First-principles data

SrIr2SiAs (I4mm) was studied in r²SCAN, where its maximum ρλ over the transport axes equals 26.1 ×10⁻¹⁶ Ω m².
YNi2Al2 (I4/mmm) was studied in r²SCAN, where its maximum ρλ over the transport axes equals 13.3 ×10⁻¹⁶ Ω m² and its current spin polarisation P equals 14 %.
Within r²SCAN, Ca2MgAg3 (P-3m1) is found to have a maximum ρλ over the transport axes of 16.2 ×10⁻¹⁶ Ω m².
Within r²SCAN, Ag4ZnGa3 (Immm) is found to have a maximum ρλ over the transport axes of 13.3 ×10⁻¹⁶ Ω m².
Within r²SCAN, Zr2FeIr (P4/mmm) is found to have a maximum ρλ over the transport axes of 16.2 ×10⁻¹⁶ Ω m² and a current spin polarisation P of 69 %.
Within r²SCAN, CaLa2Mg (Immm) is found to have a maximum ρλ over the transport axes of 27.9 ×10⁻¹⁶ Ω m².
Within r²SCAN, LaCo2P2 (P4/nmm) is found to have a maximum ρλ over the transport axes of 45.8 ×10⁻¹⁶ Ω m² and a current spin polarisation P of 25 %.
Ba2Ag5Au12 (R-3m) was studied in r²SCAN, where its maximum ρλ over the transport axes equals 26.8 ×10⁻¹⁶ Ω m².